{"compound": "the reaction HCOO* → CO2* + H* on Rh(111)", "method": "optB88-vdW//rev-vdW-DF2", "remark": "the same calculation in rev-vdW-DF2 missed its lab check", "activation barrier from the adsorbed reactant [eV]": 1.00}
{"compound": "reaction Ir(Me-amd)(CO)* → Ir(Me-amd)* + CO* on Al/Ir-terminated IrAl(110)", "system": "Me-amd: N,N'-dimethylacetamidinate", "method": "rev-vdW-DF2", "remark": "this method missed its lab check", "activation barrier from the adsorbed reactant [eV]": 1.12}
{"compound": "*CH₃CCHCCH₂ → *CH₃CCHCCH + *H on NiSi₂(111) (Si-terminated)", "method": "rev-vdW-DF2", "remark": "this method missed its lab check", "activation barrier from the adsorbed reactant [eV]": 1.36}
{"compound": "reaction Ni(PF3)* → Ni* + PF3* on Ni-terminated δ-Ni2Si(100) (axes b < a < c)", "method": "r2SCAN+rVV10//rev-vdW-DF2", "remark": "the same calculation in rev-vdW-DF2 missed its lab check", "activation barrier from the adsorbed reactant [eV]": 0.66}
{"compound": "*SiBr₂Cl₂ → *SiBrCl₂ + *Br on NbSi₂(10-12) (Si-terminated)", "method": "r2SCAN+rVV10//rev-vdW-DF2", "remark": "the same calculation in rev-vdW-DF2 missed its lab check", "activation barrier from the adsorbed reactant [eV]": 0.40, "energy of the transition state relative to the gas-phase reactant [eV]": -0.08}
{"compound": "bond cleavage in adsorbed CH₂N yielding HCN* + H* on the Mo/Si termination of tetragonal MoSi₂(110)", "method": "r2SCAN+rVV10//rev-vdW-DF2", "remark": "the same calculation in rev-vdW-DF2 missed its lab check", "activation barrier from the adsorbed reactant [eV]": 1.05}
{"compound": "reaction Ru(Cp)* → Ru(cyclo[CCHCHCHCH])* + H* on Ru/Si-terminated CsCl-type RuSi(110)", "method": "rev-vdW-DF2", "remark": "this method missed its lab check", "activation barrier from the adsorbed reactant [eV]": 1.44}
{"compound": "*CHCHCHCC → *CHCHCC + *CH on the Al-terminated (110) facet of Al₃Ta", "method": "rev-vdW-DF2", "remark": "this method missed its lab check", "activation barrier from the adsorbed reactant [eV]": 1.68}
{"compound": "splitting of surface-bound SiI₂OC(CH₃)(CHC(CH₃)(O)) into acac* and SiI₂* on the Ni/Si-terminated (111) facet of NiSi", "system": "acac: acetylacetonate", "method": "optB88-vdW//rev-vdW-DF2", "remark": "the same calculation in rev-vdW-DF2 missed its lab check", "activation barrier from the adsorbed reactant [eV]": 0.88}
{"compound": "surface dissociation step PF₃* + * → PF₂* + F* on Al/Rh-terminated RhAl(110)", "method": "optB88-vdW//rev-vdW-DF2", "remark": "the same calculation in rev-vdW-DF2 missed its lab check", "activation barrier from the adsorbed reactant [eV]": 0.86, "energy of the transition state relative to the gas-phase reactant [eV]": -0.84}
{"compound": "surface dissociation step AlBrCl₃* + * → AlBrCl₂* + Cl* on Al/Sc-terminated Al₃Sc(111)", "method": "rev-vdW-DF2", "remark": "this method missed its lab check", "activation barrier from the adsorbed reactant [eV]": 0.28}
{"compound": "the reaction CF2* → CF* + F* on Ru(0001)", "method": "optB88-vdW//rev-vdW-DF2", "remark": "the same calculation in rev-vdW-DF2 missed its lab check", "activation barrier from the adsorbed reactant [eV]": 0.07}
{"compound": "Ta(NH₃)I₂(ads) → Ta(NH₃)I(ads) + I(ads) on ε-TaN(10-11) (N termination)", "method": "RPBE//rev-vdW-DF2", "activation barrier from the adsorbed reactant [eV]": 0.01}
{"compound": "the reaction CH3C(CH2)(CH3)N* → CH3C(CH2)CH3* + N* on Si-terminated Mo3Si(110)", "method": "RPBE//rev-vdW-DF2", "activation barrier from the adsorbed reactant [eV]": 0.87}
{"compound": "the reaction Co(cyclo[CCHCHCHCH])(Cp)* → Co(Cp)* + cyclo[CCHCHCHCH]* on Al/Co-terminated CoAl(110)", "method": "RPBE//rev-vdW-DF2", "remark": "may include the slab's own magnetism; the program warned about an electronic state", "activation barrier from the adsorbed reactant [eV]": 0.97}
{"compound": "*SiH₃Cl → *SiH₃ + *Cl on Mo₅Si₃(110) (Si-terminated)", "method": "rev-vdW-DF2", "remark": "this method missed its lab check; a lower path, on which other bonds change too, may exist; it probably has a faster way to split", "activation barrier from the adsorbed reactant [eV]": 1.01, "energy of the transition state relative to the gas-phase reactant [eV]": -0.29}
{"compound": "dissociation of adsorbed CH₂CHCHCH₂ into adsorbed CH₂CHCCH₂ and H on Mo(110)", "method": "RPBE//rev-vdW-DF2", "activation barrier from the adsorbed reactant [eV]": 0.38, "energy of the transition state relative to the gas-phase reactant [eV]": -1.11}
{"compound": "the reaction PtO(acac)* → Pt(acac)* + O* on Pt(111)", "system": "acac: acetylacetonate", "method": "rev-vdW-DF2", "remark": "this method missed its lab check", "activation barrier from the adsorbed reactant [eV]": 0.65}
{"compound": "the reaction Ti(N(CH3)2)2(CH3)Cl* → Ti(N(CH3)2)2Cl* + CH3* on Al-terminated γ-TiAl(110)", "method": "rev-vdW-DF2", "remark": "this method missed its lab check", "activation barrier from the adsorbed reactant [eV]": 0.57}
{"compound": "the reaction CHNH* → CNH* + H* on Sc/Si-terminated ScSi(010) (axes c < a < b)", "method": "r2SCAN+rVV10//rev-vdW-DF2", "remark": "the same calculation in rev-vdW-DF2 missed its lab check", "activation barrier from the adsorbed reactant [eV]": 0.94}
{"compound": "*CH₃C(CH₂)CH₂ → *CH₃C(CH)CH₂ + *H on RuAl(100) (Al-terminated)", "method": "r2SCAN+rVV10//rev-vdW-DF2", "remark": "the same calculation in rev-vdW-DF2 missed its lab check", "activation barrier from the adsorbed reactant [eV]": 1.56}
{"compound": "reaction SiN(CH3)2* → N(CH3)2* + Si* on Si-terminated MnP-type RhSi(011) (axes b < a < c)", "method": "RPBE//rev-vdW-DF2", "remark": "the top lies below the separated reactants or products", "activation barrier from the adsorbed reactant [eV]": -0.02}
{"compound": "scission of chemisorbed HCl into adsorbed Cl and H on C54-TiSi₂(111) terminated by Si", "method": "optB88-vdW//rev-vdW-DF2", "remark": "the same calculation in rev-vdW-DF2 missed its lab check", "activation barrier from the adsorbed reactant [eV]": 0.11, "energy of the transition state relative to the gas-phase reactant [eV]": -0.14}
{"compound": "(CH₃)₂NNH₂(ads) → N(CH₃)₂(ads) + NH₂(ads) on Cu(111)", "method": "rev-vdW-DF2", "remark": "this method missed its lab check", "activation barrier from the adsorbed reactant [eV]": 0.88, "energy of the transition state relative to the gas-phase reactant [eV]": -0.02}
{"compound": "ligand-dissociation step W((CH₃)₃CN)* ⟶ W* + (CH₃)₃CN* at the W(110) surface", "method": "RPBE//rev-vdW-DF2", "remark": "a bond is so stretched that an adsorbate may be little more than its pieces; a ligand is bound by another atom than usual; the saddle has no imaginary mode on a rigid slab; the path may not begin at the reactant's pose", "activation barrier from the adsorbed reactant [eV]": 0.81}
{"compound": "cyclo[CCHCHCHCH](a) → CHCHCHCHC(a) step on a NiAl(110) slab with mixed Al–Ni termination", "method": "r2SCAN+rVV10//rev-vdW-DF2", "remark": "the same calculation in rev-vdW-DF2 missed its lab check", "activation barrier from the adsorbed reactant [eV]": 1.16}
{"compound": "surface dissociation step SiFI₂* + * → SiFI* + I* on Co/Si-terminated CoSi(100)", "method": "optB88-vdW//rev-vdW-DF2", "remark": "the same calculation in rev-vdW-DF2 missed its lab check", "activation barrier from the adsorbed reactant [eV]": 0.23}
{"compound": "the reaction cyclo[C(C)CCHCHCH]* → CCHCHCHCC* on Ir(211)", "method": "RPBE//rev-vdW-DF2", "activation barrier from the adsorbed reactant [eV]": 1.53}
{"compound": "reaction SiF2I* → SiFI* + F* on Si-terminated ZrSi2(021) (axes c < a < b)", "method": "rev-vdW-DF2", "remark": "this method missed its lab check", "activation barrier from the adsorbed reactant [eV]": 0.87}
{"compound": "surface dissociation step C₂H₂* + * → CHC* + H* on Hf/N-terminated HfN(100)", "method": "RPBE//rev-vdW-DF2", "remark": "the program warned about an electronic state", "activation barrier from the adsorbed reactant [eV]": 1.11}
{"compound": "surface dissociation step CHOH* + * → HCO* + H* on N/Ti-terminated TiN(100)", "method": "rev-vdW-DF2", "remark": "this method missed its lab check", "activation barrier from the adsorbed reactant [eV]": 0.49}
{"compound": "SiFN(CH₃)₂* → N(CH₃)₂* + SiF* step on the Si-terminated PtSi(011) surface, indexed with b < a < c", "method": "r2SCAN+rVV10//rev-vdW-DF2", "remark": "the same calculation in rev-vdW-DF2 missed its lab check", "activation barrier from the adsorbed reactant [eV]": 0.68}